First-principles data

Crystal; System; Functional; Remark; Result
gaseous NFBr⁻; triplet, in loosely held pieces, anion of: bromofluoronitrogen; PBE0-D3(BJ)//ωB97X-D3(BJ); -; ΔE_elec(singlet − triplet) 0.40 eV
gaseous SnMe⁻; triplet, anion of: methyltin; PBE0-D3(BJ)//ωB97X-D3(BJ); the singlet is spin-contaminated, so the true gap is probably about twice this; ΔE_elec(singlet − triplet) 0.22 eV
gaseous V(O)Me2⁻; triplet, anion of: dimethyloxovanadium; PBE0-D3(BJ)//ωB97X-D3(BJ); the singlet is spin-contaminated, so the true gap is probably about twice this; ΔE_elec(singlet − triplet) 0.33 eV
gaseous ReO2⁺; triplet, cation of: rhenium dioxide; ωB97M-V//ωB97X-D3(BJ); "the singlet is spin-contaminated, so the true gap may differ much; a ground state's spin is unsure"; ΔE_elec(singlet − triplet) 0.09 eV
gaseous V(SH)3; name: tris(sulfanyl)vanadium; PBE0-D3(BJ)//ωB97X-D3(BJ); the singlet is spin-contaminated, so the true gap is probably about twice this; ΔE_elec(singlet − triplet) 0.45 eV
gaseous WHCl2⁺; triplet, cation of: dichlorohydridotungsten; PBE0-D3(BJ)//ωB97X-D3(BJ); the singlet is spin-contaminated, so the true gap is probably about twice this; ΔE_elec(singlet − triplet) 0.38 eV
gaseous Zn(NEt2)⁺; triplet, cation of: (diethylamido)zinc; ωB97M-V//ωB97X-D3(BJ); "the singlet is spin-contaminated, so the true gap is probably about twice this; the ion is at best metastable"; ΔE_elec(singlet − triplet) 0.09 eV
gaseous ZrCp⁻; triplet, anion of: (cyclopentadienyl)zirconium; B2GP-PLYP-D3(BJ)//ωB97X-D3(BJ); the singlet is spin-contaminated, so the true gap is probably about twice this; ΔE_elec(singlet − triplet) 0.25 eV
gaseous Pt(OH)2; name: dihydroxoplatinum; B2GP-PLYP-D3(BJ)//ωB97X-D3(BJ); "the singlet is spin-contaminated, so the true gap may differ much; a ground state's spin is unsure"; ΔE_elec(singlet − triplet) 0.08 eV
gaseous TiF(NH2); name: amidofluorotitanium; B2GP-PLYP-D3(BJ)//ωB97X-D3(BJ); the singlet is spin-contaminated, so the true gap is probably about twice this; ΔE_elec(singlet − triplet) 0.39 eV
gaseous Co(C2H4)⁻; triplet, anion of: (ethylene)cobalt; ωB97M-V//ωB97X-D3(BJ); "the singlet is spin-contaminated, so the true gap may differ much; a ground state's spin is unsure; spin-contaminated"; ΔE_elec(singlet − triplet) 0.26 eV
gaseous NbOCl2⁻; triplet, anion of: dichlorooxoniobium; r2SCAN-D4//ωB97X-D3(BJ); "the singlet is spin-contaminated, so the true gap may differ much; a ground state's spin is unsure"; ΔE_elec(singlet − triplet) 0.09 eV
gaseous MoH2F3⁻; triplet, anion of: trifluorodihydridomolybdenum; B2GP-PLYP-D3(BJ)//ωB97X-D3(BJ); the singlet is spin-contaminated, so the true gap may differ much; ΔE_elec(singlet − triplet) 0.22 eV
gaseous Rh(O)H; name: hydridooxorhodium; PBE0-D3(BJ)//ωB97X-D3(BJ); the singlet is spin-contaminated, so the true gap is probably about twice this; ΔE_elec(singlet − triplet) 0.27 eV
gaseous Se(OEt)⁺; triplet, cation of: ethoxoselenium; PBE0-D3(BJ)//ωB97X-D3(BJ); the singlet is spin-contaminated, so the true gap is probably about twice this; ΔE_elec(singlet − triplet) 0.25 eV
gaseous WF(NH2); name: amidofluorotungsten; B2GP-PLYP-D3(BJ)//ωB97X-D3(BJ); "the singlet is spin-contaminated, so the true gap is probably about twice this; a ground state's spin is unsure"; ΔE_elec(singlet − triplet) 0.28 eV
gaseous Mn(MeCp)(CO)2; name: dicarbonyl(methylcyclopentadienyl)manganese; ωB97M-V//ωB97X-D3(BJ); a ground state's spin is unsure; ΔE_elec(singlet − triplet) 0.19 eV
gaseous SbOF2⁺; triplet, cation of: difluorooxoantimony; ωB97M-V//ωB97X-D3(BJ); a ground state's spin is unsure; ΔE_elec(singlet − triplet) 0.13 eV
gaseous Mo(O)H⁺; triplet, cation of: hydridooxomolybdenum; r2SCAN-D4//ωB97X-D3(BJ); the singlet is spin-contaminated, so the true gap may differ much; ΔE_elec(singlet − triplet) 0.16 eV
gaseous RuCl2(NH2)⁺; triplet, cation of: amidodichlororuthenium; B2GP-PLYP-D3(BJ)//ωB97X-D3(BJ); "the singlet is spin-contaminated, so the true gap is probably about twice this; spin-contaminated"; ΔE_elec(singlet − triplet) 0.00 eV
gaseous MoCp(CO)⁺; triplet, cation of: carbonyl(cyclopentadienyl)molybdenum; PBE0-D3(BJ)//ωB97X-D3(BJ); the singlet is spin-contaminated, so the true gap is probably about twice this; ΔE_elec(singlet − triplet) 0.26 eV
gaseous MoCpMe; name: (cyclopentadienyl)(methyl)molybdenum; ωB97M-V//ωB97X-D3(BJ); the singlet is spin-contaminated, so the true gap is probably about twice this; ΔE_elec(singlet − triplet) 0.22 eV
gaseous WHF2⁻; triplet, anion of: difluorohydridotungsten; B2GP-PLYP-D3(BJ)//ωB97X-D3(BJ); "the singlet is spin-contaminated, so the true gap may differ much; a ground state's spin is unsure"; ΔE_elec(singlet − triplet) 0.08 eV
gaseous Ta(NtBu)⁻; triplet, anion of: (tert-butylimido)tantalum; PBE0-D3(BJ)//ωB97X-D3(BJ); the singlet is spin-contaminated, so the true gap is probably about twice this; ΔE_elec(singlet − triplet) 0.33 eV
gaseous BMe(PH3); name: methyl(phosphine)boron; PBE0-D3(BJ)//ωB97X-D3(BJ); a ground state's spin is unsure; ΔE_elec(singlet − triplet) 0.28 eV
gaseous MoCpF2⁻; triplet, anion of: (cyclopentadienyl)difluoromolybdenum; r2SCAN-D4//ωB97X-D3(BJ); -; "ΔE_elec(singlet − triplet) 0.30 eV; electronic energy difference E(quintet) − E(triplet) 0.48 eV"
gaseous RuMe3⁺; triplet, cation of: trimethylruthenium; ωB97M-V//ωB97X-D3(BJ); the singlet is spin-contaminated, so the true gap is probably about twice this; ΔE_elec(singlet − triplet) 0.36 eV
gaseous Ta(NH2)2⁺; triplet, cation of: diamidotantalum; r2SCAN-D4//ωB97X-D3(BJ); "the singlet is spin-contaminated, so the true gap may differ much; a ground state's spin is unsure"; ΔE_elec(singlet − triplet) 0.09 eV
gaseous TiCl2(NMe2)⁻; triplet, anion of: dichloro(dimethylamido)titanium; ωB97M-V//ωB97X-D3(BJ); the singlet is spin-contaminated, so the true gap may differ much; ΔE_elec(singlet − triplet) 0.17 eV
gaseous TiO; name: titanium monoxide; PBE0-D3(BJ)//ωB97X-D3(BJ); the singlet is spin-contaminated, so the true gap is probably about twice this; ΔE_elec(singlet − triplet) 0.34 eV
gaseous WClBr2⁺; triplet, cation of: dibromochlorotungsten; ωB97M-V//ωB97X-D3(BJ); "the singlet is spin-contaminated, so the true gap may differ much; a ground state's spin is unsure"; ΔE_elec(singlet − triplet) 0.04 eV
gaseous FeH(CO)3⁻; triplet, anion of: tricarbonylhydridoiron; B2GP-PLYP-D3(BJ)//ωB97X-D3(BJ); "the singlet is spin-contaminated, so the true gap may differ much; a ground state's spin is unsure; spin-contaminated"; ΔE_elec(singlet − triplet) -0.49 eV